When gaseous CrO2(OH) (name: hydroxodioxochromium) is calculated with ωB97X-D3(BJ), the shortest central atom–ligand distance d(Cr–O) is 1.556 Å, the maximum centre-to-ligand Cr–O distance is 1.752 Å, the smallest O–Cr–O valence angle is 117 ° and the maximum bond angle θ(O-Cr-O) is 122 °.